When Ta2MoVC4 in R-3m (+0.5% biaxial strain in the (0001) plane) is calculated with PBEsol, the lattice constant a is 3.100 Å, the lattice constant c is 29.75 Å, the density is 11.21 g/cm³, the mean distance to the nearest neighbour is 2.166 Å, the shortest distance from C to its first shell of neighbours is 2.131 Å and the longest distance from C to its first shell of neighbours is 2.206 Å.